An N atom (in C2H8N, which has no bond to the surface; bonded to 2 H and 2 C; donating 2 H bonds to O) of reacted HNMe2 (turned into C2H8N (with H from the slab, with no bond to the surface)) on OH-terminated AlN(0001) with H<sub>2</sub>O replacing OH on one in four of the top Al atoms (at a coverage of 1.00/nm²) was studied in r2SCAN ΔSCF on r2SCAN+rVV10 geometries (remark: its lab check passed, but had no case like this; the slab has an unscreened polarization field; the surface is metastable, as it has a lower form; other products may be lower), where its final-state relaxation term in BE(N 1s) − BE(substrate N 1s) equals 1.47 eV.